Lu-Cu-Al compound LuCuAl (P-62m, No. 189) by r²SCAN -> elastic constant (C11) 152 GPa, elastic constant (C12) 59.1 GPa, elastic constant (C13) 83.6 GPa, elastic constant (C33) 121 GPa, elastic constant (C44) 79.8 GPa
nickel gallium germanide (Ni7Ga2Ge2) (P-6m2, No. 187) by r²SCAN -> states at the Fermi level 0.39 per eV per atom